low-density amorphous InGaZnO4 (5.53 g/cm³), O atom (bonded to 3 In and 1 Zn; 3.64 Å from the defect) at an O vacancy (charge 0; the missing O was bonded to 3 In and 1 Zn; nearest metals In at 1.7 Å, Zn at 2.0 Å, In at 2.5 Å, In at 2.9 Å and In at 2.9 Å) by HSE06 on r2SCAN geometries (remark: such values missed their lab check; a learned potential made the glass; the sign means little, as η is near 1) -> C_Q (e²qQ/h) of ¹⁷O 2.28 MHz